Calculated properties

When Cu(P(CH3)3)Cp adsorbed on Al/Cu-terminated η2-CuAl(001) (axes b < c < a) is calculated with rev-vdW-DF2, the change in zero-point energy upon adsorption is 0 eV, the net Bader charge of the adsorbate is -0.71 e, the work function change upon adsorption at one adsorbate per 1.48 nm² is -0.70 eV and the harmonic ν_max of the adsorbate is 3143 cm-1.

We ran rev-vdW-DF2 on the CO adsorbate on the Hf/N-terminated HfN(100) facet and found that its change in zero-point energy upon adsorption is 0.05 eV, its net Bader charge of the adsorbate is -0.42 e, its work function change upon adsorption at one adsorbate per 1.03 nm² is 0.37 eV and its harmonic ν_max of the adsorbate is 1894 cm-1.

When AlHCl2 on the Al/Cu-terminated (101) facet of the θ phase of CuAl2 is calculated with rev-vdW-DF2, the change in zero-point energy upon adsorption is 0.03 eV, the net Bader charge of the adsorbate is -0.45 e, the work function change upon adsorption at one adsorbate per 1.41 nm² is 0.43 eV and the harmonic ν_max of the adsorbate is 1300 cm-1.

We ran rev-vdW-DF2 on surface-bound AlH2Cl on aluminum-terminated NiAl(100) and found that its change in zero-point energy upon adsorption is 0.06 eV, its net Bader charge of the adsorbate is -1.13 e, its work function change upon adsorption at one adsorbate per 1.0 nm² is 0.73 eV and its harmonic ν_max of the adsorbate is 1491 cm-1.

We ran rev-vdW-DF2 on RhCl(PF3)2 adsorbed on the Rh(100) surface (remark: a bond is so stretched that an adsorbate may be little more than its pieces; some starts fell apart, so it may be short-lived) and found that its change in zero-point energy upon adsorption is -0.03 eV, its net Bader charge of the adsorbate is -0.37 e, its work function change upon adsorption at one adsorbate per 1.82 nm² is 0.18 eV and its harmonic ν_max of the adsorbate is 823 cm-1.

We ran rev-vdW-DF2 on SiI3N(CH3)2 adsorbed on Si/Ti-terminated C54-TiSi2(131) (axes a < b < c) (remark: an adsorbed state has a lower form, perhaps behind a barrier; some starts fell apart, so it may be short-lived) and found that its change in zero-point energy upon adsorption is 0 eV, its net Bader charge of the adsorbate is -0.28 e, its work function change upon adsorption at one adsorbate per 1.11 nm² is -0.14 eV and its harmonic ν_max of the adsorbate is 3024 cm-1.

When the CO2 adsorbate on the Si/Ti-terminated Ti5Si3(0001) facet is calculated with rev-vdW-DF2 (remark: the program warned about an electronic state), the change in zero-point energy upon adsorption is 0 eV, the net Bader charge of the adsorbate is -1.22 e, the work function change upon adsorption at one adsorbate per 1.44 nm² is 0.38 eV and the harmonic ν_max of the adsorbate is 1497 cm-1.

We ran rev-vdW-DF2 on SiCl2I2 adsorbed on Si-terminated HfSi(210) (axes b < c < a) (remark: a pose with a barely broken bond is lower; some starts fell apart, so it may be short-lived) and found that its change in zero-point energy upon adsorption is -0.01 eV, its net Bader charge of the adsorbate is -0.98 e, its work function change upon adsorption at one adsorbate per 1.07 nm² is 0.79 eV and its harmonic ν_max of the adsorbate is 451 cm-1.

When H2O adsorbed on the Ir(100) surface is calculated with rev-vdW-DF2, the change in zero-point energy upon adsorption is 0.08 eV, the net Bader charge of the adsorbate is 0.10 e, the work function change upon adsorption at one adsorbate per 1.19 nm² is -0.52 eV and the harmonic ν_max of the adsorbate is 3618 cm-1.

We ran rev-vdW-DF2 on SiF2 adsorbed on the Pt(111) surface and found that its change in zero-point energy upon adsorption is 0.07 eV, its net Bader charge of the adsorbate is 0.92 e, its work function change upon adsorption at one adsorbate per 1.29 nm² is 0.21 eV and its harmonic ν_max of the adsorbate is 867 cm-1.

When HF adsorbed on Al-terminated D023-ZrAl3(110) is calculated with rev-vdW-DF2 (remark: some starts fell apart, so it may be short-lived), the change in zero-point energy upon adsorption is 0.02 eV, the net Bader charge of the adsorbate is -0.18 e, the work function change upon adsorption at one adsorbate per 1.47 nm² is 0.07 eV and the harmonic ν_max of the adsorbate is 3046 cm-1.

When the AlH3 adsorbate on the Al/Ru-terminated RuAl(110) facet is calculated with rev-vdW-DF2, the change in zero-point energy upon adsorption is 0.05 eV, the net Bader charge of the adsorbate is 0.56 e, the work function change upon adsorption at one adsorbate per 1.01 nm² is 0.11 eV and the harmonic ν_max of the adsorbate is 1896 cm-1.

When Rh(acac)3 adsorbed on Al/Rh-terminated RhAl(110) (acac: acetylacetonate) is calculated with rev-vdW-DF2, the change in zero-point energy upon adsorption is -0.06 eV, the net Bader charge of the adsorbate is -1.53 e and the work function change upon adsorption at one adsorbate per 1.77 nm² is -1.29 eV.